According to DFT-r2SCAN, TiCo2Si(110) (space group Fm-3m) has a surface energy γ of 2.42 J m⁻².
According to DFT-HSE06, Tl2CdGeTe4 (space group I-42m) has a calculated min. direct gap of 0.76 eV.
According to strained cells' levels (r2SCAN, without spin-orbit coupling), BaSiP2 (space group C2/c) has a hole deformation potential of 1.9 eV.
At the r2SCAN, without spin-orbit coupling, over all directions level, Al2Ge2O7 (space group C2/c) shows an electron effective mass m* of 0.41 m_0.
At the DFT-r2SCAN level, Al7Sr2Ge(112) (space group P4mm) shows a surface energy γ of 0.74 J m⁻².
According to DFT-r2SCAN, CdI2-type YbI2 (space group P-3m1) has a heat of formation of -1.76 eV/atom.
According to Boltzmann equation in r2SCAN, GaTmO3 (space group P63cm) has a wave-like tunneling fraction of the lattice thermal conductivity at room temperature from the Boltzmann transport equation with r2SCAN of 3.97 %, a κ_ph anisotropy ratio (max/min, 300 K, r2SCAN-BTE) of 1.22, a lattice contribution to the thermal conductivity along the least conducting axis at room temperature, calculated by solving the BTE with the r²SCAN functional of 14.42 W m⁻¹ K⁻¹, an average frequency-normalised phonon linewidth at room temperature (Boltzmann transport, r2SCAN) of 1.92 % and a r2SCAN direction-averaged lattice thermal conductivity κ_L at room temperature of 15.5 W m⁻¹ K⁻¹.
According to AMSET without the carriers' screening of phonons (r2SCAN's bands fitted to HSE06's, with spin-orbit coupling), Zn2TeS (space group Cm) has a POP share of the total electron scattering rate at 600 K (pure crystal) of 96 %, a best-to-worst-axis S²σ ratio at 600 K from AMSET, at the electron concentration that maximizes the best-axis S²σ of 1.0, an n-type PF_max at 600 K (AMSET, best axis) of 4.7 μW/(cm K²), an AMSET n-type conductivity at 600 K for n = 10¹⁹ cm⁻³ of 143 S/cm and an AMSET carrier mobility at an n-type doping level of 10¹⁹ cm⁻³ and T = 600 K of 89 cm² V⁻¹ s⁻¹.